Calculated properties

With ωB97M-V//ωB97X-D3(BJ), we obtain for the gas-phase dissociation AsOBr2⁺ (rearranged) → AsBr2⁺ + O (remark: not checked against measurements) a dissociation energy at 0 K of 2.77 eV. With r²SCAN+rVV10, we obtain for the etch step (*O)3SiF + MeOH(g) → (*O)2SiF(OCH3) + *OH (MeOH breaking the Si-O back bond) on noncrystalline SiO2 surface with 4.1 OH per 100 Å² (at the silicon atom that originally has one 1.58 Å Si-F bond and 1.60, 1.61 and 1.63 Å Si-O bonds, losing the 1.63 Å bond, 1.45 nm² per cell) (remark: one patch of a glass that a learned potential made; one site of one small amorphous model; the reference surface relaxed to a lower form; the surface is metastable, as it has a lower form) a length of the new Si-O bond in the product of 1.63 Å and a length of the new O-H bond in the product of 0.97 Å. With DFT-r2SCAN, we obtain for a Ga atom (bonded to 5 O; 3.75 Å from the defect) at interstitial H (charge -1; as a hydroxyl; nearest metals Zn at 2.3 Å, In at 2.5 Å, Ga at 2.6 Å, In at 2.8 Å and In at 3.4 Å) in amorphous InGaZnO_x (In/Ga/Zn molar ratio 3/2/1) (remark: such values missed their lab check; a learned potential made the glass; it may ionize in a larger cell; metals trap two of the electrons, and in HSE06 such forms are almost never as stable as charge +1; the sign means little, as η is near 1) a quadrupole coupling C_Q of ⁷¹Ga of 9.6 MHz and a field-gradient asymmetry η of 0.99. Calculations on the gas-phase ion-pair formation e⁻ + GeMe2F2 → GeMeF2⁻ + CH3⁺ + e⁻ with ωB97M-V//ωB97X-D3(BJ) (remark: not checked against measurements) yield a thermochemical threshold energy at 0 K of 10.70 eV. Calculations on a surface Ti atom (bonded to 8 Si, and to Cl of the adsorbate; 0.1 Å above the adsorbate-free surface's top heavy atom; one of 2 alike) beside reacted Cl2 (split into 2 × Cl (on Ti)) on clean C54 TiSi2(001) surface (coverage = 0.64/nm2) with r²SCAN ΔSCF on r²SCAN+rVV10 geometries (remark: its lab check passed, but had no case like this; the thin slab distorts; the surface is metastable, as it has a lower form; other products may be lower) yield a core-level Ti 2p3/2 binding-energy shift (relative to the substrate's own line) of 0.95 eV, an initial-state part of the Ti 2p3/2 shift (relative to the substrate's own line) of 1.25 eV and a final-state (screening) part of the Ti 2p3/2 shift (relative to the substrate's own line) of -0.30 eV. With harmonic transition-state theory on optB88-vdW//rev-vdW-DF2, we obtain for the reaction CCCC* → 2 C2* on Al/Co-terminated CoAl(110) (remark: the same calculation in rev-vdW-DF2 missed its lab check on barriers; the program warned about an electronic state) a log10 of the backward rate constant in s⁻¹ (300 °C, per site at unit coverages) of 1.9. With B2GP-PLYP-D3(BJ)//ωB97X-D3(BJ), we obtain for gaseous CF3Br (name: bromotrifluoromethane) (remark: a structure keeps a stray imaginary mode) an adiabatic ionization energy of 11.26 eV. With PBEsol ΔSCF on r²SCAN+rVV10 geometries, we obtain for a C atom (bonded to 3 H and N; one of 6 alike) of intact adsorbed HfCp(NMe2)3 on clean RuAl(110) (coverage = 1.00/nm2) (remark: not checked against measurements; partly dissociated, with a bond stretched by over 18%; at best metastable, as a reacted form is lower) a core-level C 1s binding-energy shift (relative to C bonded to 3 H and N in gaseous HfCp(NMe2)3, after adding the adsorbate-free surface's work function) of -0.50 eV. Calculations on gaseous PtF (name: platinum monofluoride) with CCSD(T)//ωB97X-D3(BJ) (remark: not checked against measurements) yield a vertical electron affinity of 2.50 eV and an adiabatic electron affinity of 2.50 eV. Calculations on polar orthorhombic (Pca21) HfO2 with N on 3.12% of the anion sites and compensating vacancies on 1.56% of the O sites (stress-free Hf32O61N2 supercell, uniform polarization switching with interchange of the polar and nonpolar layers) with DFT (LDA) (remark: not checked against measurements) yield an energy of the reversed state relative to the start, with the dopants left in place of 34.6 meV per formula unit and a spontaneous polarization (half the charge switched along c) of 54.7 μC/cm². Calculations on an O atom (neighbours Ga at 1.83 Å (which has 4 O), Ga at 1.94 Å (5 O), Zn at 2.05 Å (5 O); H at 2.29 Å; 2.29 Å from the defect) at interstitial H (charge 0; as H on metal; nearest metals Zn at 1.7 Å, Ga at 1.9 Å, Ga at 2.7 Å, Zn at 2.9 Å and Ga at 2.9 Å) in amorphous Ga-Zn-O with Ga:Zn = 1:2 with HSE06 on r²SCAN geometries (remark: a learned potential made the glass; the structure isn't a minimum in HSE06; this form is never the stable one in HSE06) yield an isotropic ¹⁷O hyperfine coupling of -28.4 MHz, a principal ¹⁷O hyperfine value (smallest in size) of -7.9 MHz, a principal ¹⁷O hyperfine value (middle in size) of -8.0 MHz and a principal ¹⁷O hyperfine value (largest in size) of -69.2 MHz. Calculations on the etch step (*Ge)2(*GeH)GeF + H2O(g) → (*Ge)(*GeH)GeF(OH) + *GeH (H2O breaking the Ge-Ge back bond) on germanium (100) surface in the 2×1 reconstruction with one hydrogen atom at each end of every dimer (1.28 nm² slab model) with r²SCAN+rVV10 (remark: its k-points omit Γ, so the gap may be too wide) yield a highest occupied level of the slab (before the step, relative to vacuum) of -5.22 eV and a lowest unoccupied level of the slab (before the step, relative to vacuum) of -3.83 eV. With LAK on r²SCAN geometries, we obtain for a Zn atom (bonded to 4 O; 3.14 Å from the defect) at interstitial H (charge -1; as H on metal; nearest metals Zn at 1.6 Å, Ga at 2.0 Å, Zn at 3.0 Å, Zn at 3.1 Å and In at 3.2 Å) in amorphous InGaZnO4 of low density (5.53 g/cm³) (remark: such values missed their lab check; a learned potential made the glass; usually not the lowest form at this charge) a quadrupole coupling C_Q of ⁶⁷Zn of 29.4 MHz. Calculations on a Zn atom (bonded to 5 O at 1.92 to 2.29 Å) in amorphous InGaZnO_x (In/Ga/Zn molar ratio 2/2/1) (melt-quench model no. 4, without defects) with r²SCAN with semicore states (remark: such values missed their lab check; a learned potential made the glass) yield a quadrupole coupling C_Q of ⁶⁷Zn of 23.8 MHz. Calculations on the reaction Si-OH + HCl → Si-Cl + H2O of one molecule with one Si-OH bond in amorphous SiO2 with one OH group to six Si (modelled as Si36O75H6) (at one 1.62 Å bond picked as typical, with the attacked Si bonded to 4 O, and the leaving O to 1 H and 1 Si at an angle of 114° to the bond, in the product) with r²SCAN+rVV10 (remark: the glass is a bond-switching model) yield a distance from the attacked Si to the molecule's Cl of 2.04 Å. With one-shot HSE06 on r²SCAN+rVV10 orbitals and geometries, we obtain for a free-standing (111) film of 5 cation layers cut from polar orthorhombic (Pca21) ZrO2 (polar axis c, with 2 × (OH⁻ added on the positive face and H⁺ added on the negative face) per 46 Å² cell) (remark: not checked against measurements; sensitive to the arrangement of H; the k-mesh can miss a band edge) an electron affinity (from the bulk band edge, polarization's positive face) of 0.90 eV and an electron affinity (from the bulk band edge, polarization's negative face) of 0.89 eV. With r²SCAN ΔSCF on r²SCAN+rVV10 geometries, we obtain for a Si atom (bonded to 2 H, and to O of the surface) of intact adsorbed SiH2 on hydroxylated α-Al2O3(0001) surface with 15.3 bridging OH groups per nm² (coverage = 0.73/nm2) (remark: its lab check passed, but had no case like this) a core-level Si 2p3/2 binding energy (from the vacuum level of the adsorbate-free surface, calibrated to one measured line) of 104.13 eV. Calculations on Ta3AlC2 MAX phase (monocrystalline with (10-11) top facet, current flow along [-12-10], zero surface specularity) with r²SCAN + a Boltzmann size-effect model (remark: not checked against measurements; its bulk resistivity comes from a calculation that missed its lab check) yield a square-wire resistivity at 295 K (5 nm wide) of 143 μΩ cm, a square-wire resistivity at 295 K (10 nm wide) of 84.8 μΩ cm and a square-wire resistivity at 295 K (20 nm wide) of 54.7 μΩ cm. Calculations on the reaction MoH2Cp2* → MoH2(cyclo[CCHCHCHCH])(Cp)* + H* on Mo(110) precovered with 4.6 H per nm² (lateral cell area: 1.75 nm²) with rev-vdW-DF2 (remark: this method missed its lab check on clean surfaces' barriers) yield an activation barrier from the adsorbed reactant of 0.92 eV and an energy of the transition state relative to the gas-phase reactant of -3.56 eV. With r²SCAN+rVV10, we obtain for the polar o-phase of Hf0.5Zr0.5O2 (Pca2₁) ((001)-oriented film at -2% biaxial strain, single Hf16Zr16O64 special quasirandom structure) a mean Born effective charge of Hf of 5.25 e, a mean Born effective charge of Zr of 5.34 e and a mean Born effective charge of O of -2.65 e. Calculations on the aqueous cleavage of the Si-N bond of Si(NH2)3-NHSiH3 (a cluster model of silicon nitride) by water (helped by H2PO4⁻) (3 further explicit waters, etchant at 1 mol/L, associative path) with r²SCAN-D4/SMD//B3LYP-D4 (remark: this method missed its lab check; another path, with a much lower barrier, may be taken instead; ωB97M-V's Si-N barriers are far below those from measured etch rates) yield a Gibbs energy barrier at 25 °C (largest rise from the reactants or any minimum reached first) of 33.6 kJ/mol and a log10 of the Eyring rate per bond in s⁻¹ (25 °C, 1 mol/L of etchant) of 6.9. Calculations on 0.463 at.% Sb-substituted Ge (Fd-3m, impurity density 2.0×10²⁰ cm⁻³) (regularly spaced neutral dopants, constrained to the pristine r2SCAN cell, no SO coupling, CBM assigned to the L point) with DFT-r2SCAN (remark: not checked against measurements) yield a Fermi level above the conduction band edge (undoped host with as many electrons in rigid bands) of 0.211 eV and a density of states at the Fermi level (undoped host with as many electrons in rigid bands) of 1.6e+21 per eV per cm³. Calculations on Ga on Ti's site in tetragonal BaTiO3 (space group P4mm) with DD-RSH-CAM (remark: the perfect host is probably unstable at 0 K; a further charge may be stable; this method missed its lab check) yield a highest stable charge of 1 e and a lowest stable charge of -1 e. Calculations on the reaction C4H4N* + H2O → pyrrole + OH* at a full inhibitor layer of pyrrole (bound by pyrrole → C4H4N* + ½ H2; 4.0 per nm²) on bare Cu(111) (1.48 nm² cell) with RPBE//r²SCAN+rVV10 (remark: r2SCAN+rVV10 missed its lab check on layers' densities and losses) yield a transition-state energy (relative to the separated reactants) of 0.38 eV, a reaction energy (from the separated reactants to the adsorbed products) of 0.27 eV and a reaction energy (from the separated reactants to the separated products, with the surface annealed) of -0.56 eV. Calculations on CHNH2(a) → CHNH(a) + H(a) on the Rh(111) facet with r²SCAN+rVV10//rev-vdW-DF2 (remark: not checked against measurements; the slab's lower magnetic state isn't used) yield a reaction energy (each species adsorbed separately) of -0.18 eV. With DFT-r2SCAN, we obtain for polar orthorhombic (Pca21) HfO2 with Sr on 3.12% of the cation sites and compensating vacancies on 1.56% of the O sites ((001) film at -2% biaxial strain, one quasi-random Hf31SrO63 cell, uniform polarization reversal with the polar and spacer layers swapping roles) (remark: the same calculation in r2SCAN+rVV10 missed its lab check; real films switch at far lower fields) an intrinsic coercive field from the path's steepest slope (forward) of 16.1 MV/cm and an intrinsic coercive field from the path's steepest slope (backward) of 15.0 MV/cm. With optB88-vdW//rev-vdW-DF2, we obtain for the reaction NbH(Cp)* → Nb(Cp)* + H* on Si-terminated NbSi2(10-12) (remark: the same calculation in rev-vdW-DF2 missed its lab check) an activation barrier from the adsorbed reactant of 0.56 eV. Calculations on oxygen vacancy in amorphous In–Ga–Zn–O (In:Ga:Zn = 1:1:4) with HSE06 (relaxed in HSE06) (remark: a learned potential made the glass; not checked against measurements) yield a standard deviation over samples of the long-range migration barrier from the deepest site (charge +2) of 0.14 eV. With RPBE, we obtain for the (21-33) twin boundary in AlB2-type TiB2 (remark: not checked against measurements) a grain boundary energy of 3.372 J/m². With transition-state theory on rev-vdW-DF2//r²SCAN+rVV10 (no better than guessing on published processes), we obtain for the initial uptake of (1-ethyl-1,4-cyclohexadiene)(ethylbenzene)ruthenium after the inhibitor aniline (100 Pa; a layer with a one-molecule gap in each cell wherever it stays) on Ru(0001) (clean) vs. a-SiO2 (4.1 OH nm⁻²) (precursor partial pressure 10 Pa) (remark: this method missed its lab check on sticking probabilities; first steps on ideal surfaces, not a film's selectivity; one patch of a glass that a learned potential made; the limits are for a further step that takes 1 s or no time; the reference surface relaxed to a lower form; the slab has a lower form; this approach missed its lab check on selectivity; uptake on Ru(0001) may be too high; uptake on SiO2 is rough) a lower limit of log10 of the uptake rate on Ru(0001) over that on SiO2 (150 °C) of 0.5, a lower limit of log10 of the uptake rate on Ru(0001) over that on SiO2 (250 °C) of 1.4, a lower limit of log10 of the uptake rate on Ru(0001) over that on SiO2 (350 °C) of 2.1, a upper limit of log10 of the uptake rate on Ru(0001) over that on SiO2 (150 °C) of 6.6, a upper limit of log10 of the uptake rate on Ru(0001) over that on SiO2 (250 °C) of 9.2 and a upper limit of log10 of the uptake rate on Ru(0001) over that on SiO2 (350 °C) of 9.3. With r²SCAN + Boltzmann transport, we obtain for RhZn (space group Pm-3m) (remark: this method missed its lab check) an electron mean free path at 295 K, as ρλ over the phonon-limited resistivity of 16.5 nm and a current-weighted electron mean free path at 295 K of 18.2 nm. Calculations on a free-standing 0.57 nm diameter [010] nanowire of PtSi (space group Pnma) (6 atoms/cell, cell formula Pt3Si3, 300 K, I ∥ wire axis) with PBEsol on rescaled r²SCAN geometries (remark: not checked against measurements; run without spin, though it may be magnetic) yield a ballistic conductance (Fermi level shifted by -0.2 eV) of 3.57 G₀, a ballistic conductance (Fermi level shifted by -0.1 eV) of 3.42 G₀, a ballistic conductance (Fermi level shifted by +0.1 eV) of 2.15 G₀ and a ballistic conductance (Fermi level shifted by +0.2 eV) of 1.30 G₀.